a Ga vacancy near the interface of SiO2 on the polar faces of GaN, 5.9 Å into the GaN from interface 1, the Ga face, (0001), of GaN against SiO2, at a site bonded to 4 N by HISS (remark: one site in one model; the defect moves or rebonds away from this site; the same calculation in HSE06 missed its lab check) => thermodynamic charge-state transition energy (+2/0) from the valence band top of GaN 0.84 eV
Si-on-N substitution near the Si3N4/polar GaN interfaces, Si3N4/GaN interface 1, gallium-polar (0001) orientation of the GaN, 3.9 Å into the GaN by HISS (remark: one site in one model; a metastable level in HSE06; includes a wider rearrangement of the stack; the same calculation in HSE06 missed its lab check) => thermodynamic charge-state transition energy (+2/+1) from the valence band top of GaN 3.07 eV, thermodynamic charge-state transition energy (+1/0) from the valence band top of GaN 2.57 eV
Al2O3/GaN(0001) interface with a nearby oxygen vacancy, interface 2, GaN (000-1) (N face)/amorphous Al2O3, d = 1.1 Å into the Al2O3 by HISS (remark: one site in one model; the defect moves or rebonds away from this site; the same calculation in HSE06 missed its lab check) => thermodynamic charge-state transition energy (+1/0) from the valence band top of GaN 1.74 eV